Simulation summary

Compound, Space group, Case, Theory, Electronic density of states near the Fermi level (within about 0.2 eV) [states/eV per atom], Mean magnitude of the group velocity on the Fermi surface [10⁵ m/s], Energy relative to the unstrained structure [meV atom⁻¹], Tangential stress [GPa]
hcp Ag, P63/mmc, +2.25% shear strain between [0001] and [11-20], r²SCAN, 0.267, 14.19, 0.436, 0.504